Simulation summary

Task: estimate the r2SCAN+rVV10//rev-vdW-DF2 result for an adlayer of (CH3)3CN on Al-terminated Al3Ta(110) (1.4 nm² cell) (remark: not checked against measurements).
Answer: mean formation energy per adsorbate at 0.7 per nm², referenced to CH4(g), NH3(g) and H2(g) 1.92 eV, mean formation energy per adsorbate at 1.4 per nm², referenced to CH4(g), NH3(g) and H2(g) 1.88 eV, mean formation energy per adsorbate at 2.2 per nm², referenced to CH4(g), NH3(g) and H2(g) 2.03 eV, mean formation energy per adsorbate at 2.9 per nm², referenced to CH4(g), NH3(g) and H2(g) 2.11 eV, mean formation energy per adsorbate at 3.6 per nm², referenced to CH4(g), NH3(g) and H2(g) 2.35 eV and mean formation energy per adsorbate at 4.3 per nm², referenced to CH4(g), NH3(g) and H2(g) 2.59 eV

Task: estimate the r2SCAN+rVV10 result for HF-dosed m-HfO2(-111), initially clean, at an uptake of 1.5 HF nm⁻² (1.31 nm² cell).
Answer: mean Bader charge before modification of surface Hf bonded to 1 F of the added atoms 2.69 e, avg. Bader partial charge, surface Hf carrying 1 added F, after modification 2.74 e, mean interatomic distance, prior to modification, along the Hf–O back bonds that stay intact, for surface Hf binding 1 added F 2.098 angstrom and average length of the unbroken Hf–O back bonds after surface modification, for surface Hf atoms with 1 added F attached 2.166 angstrom

Task: estimate the PBEsol + Boltzmann transport with a constant mean free path result for CaGe (Cmcm, #63) (r2SCAN structure, axes c < a < b) (remark: the same calculation in r2SCAN missed its lab check; the mean Hall coefficient's sign depends on the scattering that is assumed; so anisotropic that a polycrystal's value can lie far from the mean).
Answer: ordinary Hall coefficient for B ∥ a and ωcτ ≪ 1 at 295 K (RH < 0 for electrons) -11.5 ×10⁻¹⁰ m³/C, ordinary Hall coefficient R0 at 295 K in a weak field parallel to b (negative for electron-like carriers) 4.19 ×10⁻¹⁰ m³/C, ordinary part of the weak-field Hall coefficient at 295 K for H//c (RH < 0 if electron-like) -1.42 ×10⁻¹⁰ m³/C and ordinary ⟨RH⟩ (295 K, B → 0, orientation average) -2.92 ×10⁻¹⁰ m³/C

Task: estimate the RPBE ΔSCF on r2SCAN+rVV10 geometries result for an F atom (in F3Si; bonded to Si; one of 3 alike) of reacted SiF4 (split into F3Si (on Co) and F (on Si)) on bare CoSi2(111), ending in a Si-Co-Si trilayer (coverage 0.91 per nm²) (remark: not checked against measurements; other products may be lower).
Answer: F 1s core-level shift (CLS) from F bound to Si in gas-phase SiF4 after conversion to the vacuum scale by adding the adsorbate-free surface's work function -4.26 eV

Q: What does ωB97M-V//ωB97X-D3(BJ) give for gaseous TiCl2(NMe2)⁻ (anion of: dichloro(dimethylamido)titanium)?
A: The lowest-energy spin multiplicity is 3.

Task: estimate the transition-state theory on ωB97M-V//PBE0-D3(BJ) result for the gas-phase reaction Si(NCO)4 + H2O → Si(NCO)3(OH) + HNCO (remark: not checked against measurements; the barrier from the reactants' complex may be much higher).
Answer: log10 of the pseudo-first-order rate constant in s⁻¹ at 100 Pa of co-reactant and 200 °C -9.6, log10 of the pseudo-first-order rate constant in s⁻¹ at 100 Pa of co-reactant and 300 °C -7.5 and log10 of the pseudo-first-order rate constant in s⁻¹ at 100 Pa of co-reactant and 400 °C -6.1

Q: What does scalar-relativistic PBE0 give for the isolated neutral Al–Sb diatomic system (lowest electronic state found, classical scattering by the repulsive part of the potential, by centre-of-mass energy) (remark: not checked against measurements; the basis may hold a barely bound electron too tightly)?
A: The transport cross section at 3000 eV is 0.565 Å².

Q: What does HSE06 on r2SCAN+rVV10 geometries give for Hf0.5Zr0.5O2 in the orthorhombic Pbcn structure with 3.12% Si substitution on the cation sublattice (stress-free, one quasi-random Zr16Hf15SiO64 cell) (remark: not checked against measurements)?
A: The HOMO offset relative to the polar orthorhombic Pca2_1 phase, with levels aligned at the anions is -0.28 eV and the ΔE_CBM vs polar Pca21 phase (anion alignment) is 0.08 eV.

Task: estimate the B3LYP-D4/C-PCM result for the second transition state in the aqueous cleavage of the Si-O bond of Si(CH2NH2)(OH)2-OSiH3 (a cluster model of a low-k film or a silane's monolayer) by acid hydrolysis with H3O⁺ (3 further explicit waters, etchant at 1 mol/L, associative path; at this point: Si-O breaks and H transfer).
Answer: Si-O bond distance (bond to the leaving group) 1.905 angstrom and abs(ν_imag) 580 cm⁻¹

Q: What does a mean-field microkinetic model on rev-vdW-DF2 (worse than guessing on published processes) give for thermal ALD of molybdenum on the Mo(110) surface by alternating exposures to first Mo((CH3)3CN)2Cl2 and then CH3CH(CH3)OH (doses: 10 Pa for 2 s then 100 Pa for 10 s, with 5 s purges) (remark: this model missed its lab check; the model has no sink for the precursor's carbon, so any that stays limits growth; no growth of Mo, with solid C favoured; that may be false, as this functional puts deposition too far uphill)?
A: The net Mo GPC at 100 °C is 0.00 atoms/nm², the net Mo GPC at 200 °C is 0.00 atoms/nm², the net Mo GPC at 300 °C is 0.00 atoms/nm² and the net Mo GPC at 400 °C is 0.00 atoms/nm².

Q: What does CCSD(T)//ωB97X-D3(BJ) give for the loss of Cl⁻ from TiH2Cl on gas-phase electron attachment to leave neutral TiH2 (remark: not checked against measurements)?
A: The 0 K thermochemical threshold energy is 1.32 eV.

Task: estimate the r²SCAN result for polar orthorhombic (Pca21) HfO2 with Mg on 9.38% of the cation sites and compensating vacancies on 4.69% of the O sites (stress-free, one quasi-random Hf29Mg3O61 cell, single domain, axis 1 the long one and 3 along the polarization as counted from fluorite) (remark: not checked against measurements).
Answer: elastic tensor component C44 67 GPa, elastic tensor component C55 64 GPa and elastic tensor component C66 93 GPa

Task: estimate the LAK on r2SCAN geometries result for an O atom (bonded to 2 In, 1 Ga and 1 Zn; 3.11 Å from the defect) at an O vacancy (charge 0; the missing O was bonded to 3 In and 1 Ga; nearest metals Ga at 1.8 Å, In at 2.0 Å, In at 2.3 Å, In at 2.6 Å and Ga at 3.6 Å) in amorphous InGaZnO4 (a-InGaZnO4) (remark: such values missed their lab check; a learned potential made the glass; it may ionize in a larger cell).
Answer: ¹⁷O quadrupole coupling constant (C_Q) -0.92 MHz

Q: What does PBE0-D3(BJ)//ωB97X-D3(BJ) give for PI⁻ formation by electron attachment to gas-phase POI with loss of a neutral oxygen atom (remark: not checked against measurements)?
A: The 0 K thermochemical threshold energy is 4.67 eV.

Q: What does HSE06 on r2SCAN geometries give for a Zn atom (bonded to 4 O; 3.05 Å from the defect) (the higher in coupling of 2 such) at an O vacancy holding two H (charge 0; as two H on metals; the missing O was bonded to 2 Ga and 1 Zn; nearest metals Ga at 1.9 Å, Zn at 1.9 Å, Ga at 2.2 Å, Ga at 2.8 Å and In at 3.6 Å) in a-InGaZnO (In:Ga:Zn = 2:1:1) (remark: such values missed their lab check; a learned potential made the glass; includes a lasting rearrangement of the glass)?
A: The nuclear quadrupole coupling constant C_Q of ⁶⁷Zn is 22.7 MHz.

Q: What does RPBE//r2SCAN+rVV10 give for the reaction Y* + 3 F* + 2 NH3(g) → Y vacancy + YF3(NH3)2(g) at a top Y atom (originally bonded to 8 F) on YF3(010) (1.66 nm² cell) (remark: not checked against measurements)?
A: The overall reaction energy, normalized per atom removed is 1.61 eV.

Q: What does r2SCAN on r2SCAN+rVV10 geometries give for one CO2 molecule in densified amorphous SiO2 (at one cell's lowest site, centred 2.01 Å from the nearest atom of the undisturbed glass, closest contact C to O 2.47 Å) (remark: not checked against measurements; the glass is a bond-switching model)?
A: The insertion energy (from the gas phase, negative when bound) is 0.63 eV.

Task: estimate the ωB97M-V//ωB97X-D3(BJ) result for dissociative electron attachment to gas-phase ZnCl(OH) producing ZnCl⁻ and OH (remark: not checked against measurements).
Answer: 0 K thermochemical threshold energy 1.97 eV

Q: What does r²SCAN give for a complex of interstitial H and Si on the Ga site in β-gallium oxide (charge 0, at a 4-fold site of Ga, C1 symmetry, local vibrational mode: the 2nd highest of 5)?
A: The harmonic frequency ω is 1632 cm⁻¹ and the harmonic frequency with the defect's H replaced by D is 1174 cm⁻¹.

Q: What does r2SCAN+rVV10 give for WF6 adsorbate on a bare α-Al2O3(0001) slab (coverage 0.73 per nm², intact) (remark: partly dissociated, with a bond stretched by over 18%; at best metastable, as a reacted form is lower in r2SCAN+rVV10; a bond of the surface opens)?
A: The shortest bond from adsorbate W to surface O is 1.86 angstrom, the shortest bond from adsorbate F to surface Al is 1.75 angstrom and the largest change in d(W–F) from the free to the adsorbed molecule is 0.380 angstrom.

Q: What does HSE06 give for C on the O site in cuprite cuprous oxide?
A: The nearest-neighbor C-O distance (charge state +1) is 1.24 angstrom, the distance of the C atom from the lattice site, charge +1 is 0.37 angstrom, the nearest-neighbor C-Cu distance (charge state 0) is 1.81 angstrom, the distance of the C atom from the lattice site, charge 0 is 0.27 angstrom, the nearest-neighbor C-Cu distance (charge state -1) is 1.82 angstrom and the distance of the C atom from the lattice site, charge -1 is 0.33 angstrom.

Task: estimate the r²SCAN result for an O atom (bonded to 2 Ga and 1 Zn; 3.00 Å from the defect) at interstitial H (charge +1; as a hydroxyl; nearest metals Ga at 2.2 Å, Ga at 2.3 Å, Ga at 2.6 Å, Ga at 2.8 Å and Ga at 3.4 Å) in amorphous Ga-Zn oxide (Ga:Zn = 2:1) (remark: such values missed their lab check; a learned potential made the glass).
Answer: ¹⁷O quadrupole coupling constant (C_Q) 5.42 MHz and asymmetry ηQ of the quadrupole coupling tensor 0.69

Task: estimate the HSE06 result for near-interfacial V_O in an amorphous HfO2/In3GaZn2O8 bilayer, both layers amorphous (3.9 Å into the amorphous In3GaZn2O8 from interface 2, at a site bonded to 4 In) (remark: one site in one model; one charge is only metastable; the defect moves or rebonds away from this site; not converged with the cell's size; a lower structure may be missing; this method missed its lab check; includes rebonding).
Answer: vertical defect level above the valence band edge of amorphous In3GaZn2O8, charge state +1 to +2 0.64 eV and total mass-weighted displacement, +2/+1 19.9 amu^½ Å

Task: estimate the r2SCAN+rVV10 result for the CsCl-type NiAl(110) / one sheet of 2H-MoS2 / CsCl-type NiAl(110) junction (listed from the bottom up, matched at 9:12:9 surface cells, strained by up to 1.7%, each crystal's close-packed rows turned from the last one's by 14° then 14°, taking the sheet's zigzag rows) (remark: the same calculation in r2SCAN missed its lab check; an idealized interface).
Answer: work of adhesion (between the 2H-MoS2 and the upper NiAl) 0.70 J/m²

Q: What does optB88-vdW//rev-vdW-DF2 give for Ni(CH2CHCH2)(CH2CHCH) adsorbed on Al/Ni-terminated NiAl(110) (remark: the same calculation in rev-vdW-DF2 missed its lab check)?
A: The formation energy with Ni(s), CH4(g) and H2(g) as reference states is 6.21 eV.

Task: estimate the LDA result for parallel-stacked bilayer WSe2 in AbA BcB registry (under a vertical pressure of 1 GPa, sites lettered from the bottom, anions in capitals) (remark: not checked against measurements).
Answer: valence-band maximum (VBM) vs. vacuum above the slab -5.166 eV and conduction band edge Ec relative to the vacuum level on the upper side -3.965 eV

Q: What does optB88-vdW//rev-vdW-DF2 give for WO(OH) on the (110) surface of tungsten (remark: the same calculation in rev-vdW-DF2 missed its lab check)?
A: The formation energy with W(s), H2O(g) and H2(g) as reference states is -2.32 eV.

Task: estimate the r2SCAN+rVV10//rev-vdW-DF2 result for SiI3OC(CH3)(CHC(CH3)(O)) adsorbed on Si-terminated MnP-type RhSi(011) (axes b < a < c) (remark: the same calculation in rev-vdW-DF2 missed its lab check on binding energies; a lower, chelated state may have been missed).
Answer: harmonic ΔG_ads at 200 °C, 10 Pa -1.20 eV, harmonic ΔG_ads at 300 °C, 10 Pa -0.87 eV and harmonic ΔG_ads at 400 °C, 10 Pa -0.55 eV

Task: estimate the r²SCAN result for dissolved Ru in NbN (P-6m2) (rich limits set by the pure elements or spontaneous vacancies, ignoring other compounds) (remark: not checked against measurements).
Answer: equilibrium Ea for interstitial diffusion from the ground-state site, Nb-rich 8.39 eV and equilibrium Ea for interstitial diffusion from the ground-state site, N-rich 11.05 eV

Task: estimate the ωB97M-V//r2SCAN+rVV10 result for MeOH adsorbed on bare GaN(10-10) (coverage 1.01 per nm², intact) (remark: not checked against measurements; at best metastable, as a reacted form is lower in r2SCAN+rVV10).
Answer: binding energy to the surface (negative if bound) -1.24 eV

Q: What does CCSD(T)//ωB97X-D3(BJ) give for the loss of O⁻ from IrO2I on gas-phase electron attachment to leave neutral IrOI (remark: not checked against measurements; some of this molecule's thresholds have a large triples correction; includes a large, rough spin-orbit shift; a ground state's spin is unsure)?
A: The 0 K thermochemical threshold energy is 3.91 eV.

Task: estimate the transition-state theory on optB88-vdW//r2SCAN+rVV10 (no better than guessing on published processes) result for the initial uptake of RuO4 after the inhibitor methanesulfonic acid (100 Pa; a full layer wherever it stays) on bare Cu(111) vs. methylated a-SiO2 as a SiOCH model (2.8 nm⁻² Si-CH3, 1.4 nm⁻² OH) (precursor at 10 Pa) (remark: r2SCAN+rVV10 missed its lab check on sticking probabilities; first steps on ideal surfaces, not a film's selectivity; one patch of a glass that a learned potential made; the limits are for a further step that takes 1 s or no time; the slab may have a lower form; this approach missed its lab check on selectivity; uptake on Cu(111) is rough; uptake on SiOCH may be too low).
Answer: lower bound on log10 of the ratio of uptake rates, Cu(111) to SiOCH, at 250 °C -1.3 and upper limit of the log10 uptake-rate ratio Cu(111)/SiOCH at 250 °C 0.4